With DFT-HSE06, we obtain for the vacancy-Al pair (VO–AlHf) in o-HfO2 (space group Pca21) (charge +2, spin 1/2, on the O site with 4 Hf at a mean 2.18 Å, about C1 symmetry, nucleus: Hf with 7 O at 2.05 to 2.28 Å, 3.7 Å from the atom with the most spin) (remark: the electron may be partly the host's own) a ∫(ρ↑ − ρ↓) dV over the atom's Voronoi cell of -0.001 electrons and an atomic d spin population ρ_d (PAW sphere) of -0.001 electrons.

Calculations on interstitial Rh in 4H-SiC (space group P63mc) (4H polytype, charge 0, spin 1/2, about C1 symmetry, nucleus: Rh with 4 C at 1.96 to 2.21 Å and 6 Si at 2.14 to 2.57 Å, part of the defect, 1.96 Å from the atom with the most spin) with DFT-HSE06 yield a ∫(ρ↑ − ρ↓) dV over the atom's Voronoi cell of 0.264 electrons, an atomic p spin population ρ_p (PAW sphere) of 0.007 electrons, an atomic d spin population ρ_d (PAW sphere) of 0.253 electrons and an atomic f spin population ρ_f (PAW sphere) of 0.001 electrons.